clean ruthenium (0001) versus OH-terminated amorphous HfO₂ (6.7 OH/nm²), initial uptake of HfI4 after the inhibitor (dimethylamino)trimethylsilane (100 Pa; a layer with a one-molecule gap in each cell wherever it stays), precursor at 10 Pa / transition-state theory on optB88-vdW//r2SCAN+rVV10 (no better than guessing on published processes) (remark: r2SCAN+rVV10 missed its lab check on sticking probabilities; first steps on ideal surfaces, not a film's selectivity; one patch of a glass that a learned potential made; this approach missed its lab check on selectivity; uptake on HfO2 is rough; uptake on Ru(0001) may be too high) / base-10 logarithm of the uptake rate on Ru(0001) relative to HfO₂ at 150 °C 0.1 / base-10 logarithm of the uptake rate on Ru(0001) relative to HfO₂ at 250 °C 0.8